Compound & Space group & Theory & Result \\
\hline
Y8Ag2In & C2/m & r²SCAN & second-order elastic constant C$_{46}$ -3.7 GPa \\
Pd5Cu2Au & Immm & r²SCAN & number of 4d electrons per palladium atom in filled states 9.4; band center ε_4d − E$_{F}$ of occupied Pd states -2.48 eV; number of 3d electrons per copper atom in filled states 9.8; band center ε_3d − E$_{F}$ of occupied Cu states -2.04 eV; number of 5d electrons per gold atom in filled states 9.7; band center ε_5d − E$_{F}$ of occupied Au states -4.03 eV \\